[mTASK] SiS (space group Cmc21) (remark: doubtful: a label or description may not fit the structure that was computed): theoretical energy band gap = 1.06 eV
[r²SCAN] TiNb3B4 (space group Pmm2): electronic density of states near the Fermi level (within about 0.4 eV) = 0.272 states/eV per atom
[v2-sregTM] RhIn2, (10-10) film, about 13 Å thick, with Al for the outermost In: work function = 4.42 eV
[r²SCAN] BiKTe2(10-10) surface (space group #166), 6.5 Å film (remark: doubtful: the k-mesh, or the interpolation on it, may be too coarse): work function = 3.48 eV
[WC] Au2GaTe3(010) surface (space group #9), 19.7 Å film: work function = 4.86 eV
[r2SCAN+D3(BJ)] Ruddlesden–Popper O7Sr3V2 (space group #139), Br incorporated on the O sublattice (site 2 of 3), 1 in 28 (remark: doubtful: the cells may be in different spin or electronic states, so their differences needn't come from the stated change): substitution energy E_sub = 2.39 eV
[HSE06] GaLiS2 (space group #122): median photon energy hν for optical transitions = 7.933 eV
[r²SCAN] As2GaIn(100) surface (space group #115), 14.5 Å film: surface energy = 0.61 J m-2
[r²SCAN] Ni5PdSe4Te4 (space group #44): volume = 20.1 Å^3/atom
[r²SCAN] CsCl-type SeTh: electronic density of states near the Fermi level (within about 0.2 eV) = 0.422 states/eV per atom, average Fermi velocity = 6.751 10⁵ m/s
[PBEsol] Mo4V3 (space group #148): electronic density of states near the Fermi level (within about 0.4 eV) = 0.725 states/eV per atom
[PBEsol] CaMoO6Sr2 (space group #14), Ta incorporated on the Mo sublattice, 1 in 4: net spin magnetisation per cell = 1 μB, largest on-site spin moment = 0.142 μB
[PBEsol] AsCuSr (space group #109), neutral Cu-site vacancy, 54-atom cell, from the pure elements: ΔE_f = 0.27 eV
[r²SCAN] Ni9Ti2Zr4 (space group #8): electronic density of states near the Fermi level (within about 0.4 eV) = 0.761 states/eV per atom
[r²SCAN] PbS2Sn(010) surface (space group #12), 8.2 Å film: average nearest-neighbor distance = 2.652 Å, film thickness measured between the outermost atomic centers = 6.752 Å, shortest interatomic distance = 2.611 Å
[optPBE-vdW] C7Ta6W (space group #2), neutral B in an interstitial position, 42-atom cell: electronic density of states near the Fermi level (within about 0.4 eV) = 0.326 states/eV per atom
[r²SCAN] Ca2CoNi3As4 (space group P-4m2): electronic density of states near the Fermi level (within about 0.4 eV) = 0.453 states/eV per atom, spin polarization around the Fermi energy = -6.65 %, largest on-site spin moment = 1.408 μB
[HSEsol] PtCu2, (001) film, about 11 Å thick, with Ni for the outermost Cu: theoretical energy band gap = 0.00 eV
[LDA] Cu5RuTi6(010) surface (space group #35), 13.1 Å film: electronic density of states near the Fermi level (within about 0.2 eV) = 0.844 states/eV per atom
[optB88-vdW] Ba3BiHf2O9 (space group #147) (remark: doubtful: the average over energy may be far from the value at the Fermi level itself, and can even change the other way): electronic density of states near the Fermi level (within about 0.4 eV) = 0.180 states/eV per atom
[N12] MoTa5(010) surface (space group #65), 13.8 Å film: electronic density of states near the Fermi level (within about 0.2 eV) = 1.226 states/eV per atom
[PBEsol] HfPt16Zr (space group #12): volume = 15.4 Å^3/atom
[PET-OMat-S (machine-learned potential)] Pd2Se3, neutral Pd antisite on the Se site (3-fold site) in a sheet, 20-atom cell, Pd-rich: ΔE_f = 1.09 eV
[r2SCAN+D3(BJ)-ATM] BaO2 (space group #64), neutral Ba-site vacancy (site 2 of 2), 24-atom cell, O-rich: ΔE_f = 1.35 eV
[PBEsol] Co2Ni2Pt, film with its surfaces parallel to the (10-11) planes, about 9 Å thick (on the ordered crystal's own axes), with Mn for the outermost Co: net magnetization = 1.25 μB per atom
[PBEsol] L12 Rh3Ti(111) surface, 11.0 Å film: electronic density of states near the Fermi level (within about 0.2 eV) = 1.030 states/eV per atom
[r²SCAN] IrNbNiZn (space group #119), Cu incorporated on the Ni sublattice, 1 in 8: substitution energy E_sub = 0.71 eV
[LDA] PbClBr (space group Pnma), Bi substituting for Pb, 1 in 8: net spin magnetisation per cell = 0.999 μB, largest on-site spin moment = 0.503 μB
[BEEF-vdW] Mo2VO6 (space group P42/mnm), (001) surface, 16.6 Å film (remark: doubtful: it includes the strain energy of another functional's geometry): surface energy = 1.22 J m-2
[r²SCAN] inverse Heusler CoGeMn2, Pt incorporated on the Co sublattice, 1 in 8 (remark: doubtful): electronic density of states near the Fermi level (within about 0.4 eV) = 0.517 states/eV per atom, spin polarization around the Fermi energy = -13.87 %, net spin magnetisation per cell = 56.34 μB, largest on-site spin moment = 3.780 μB
[mTASK] Ag2AlBaSe4 (space group #23): theoretical energy band gap = 0.00 eV
[HSE06] Au2BaGa2Hf (space group #187): theoretical energy band gap = 0.00 eV